With r2SCAN, we obtain for F in an interstitial position (F_i) in Nb2N (P-31m) (most favorable position, F surrounded by 4 Nb and 3 N atoms) a shortest F-Nb interatomic distance of 2.06 Å, a shortest F-N interatomic distance of 2.29 Å and a d(F–nearest ideal Nb site) of 1.57 Å.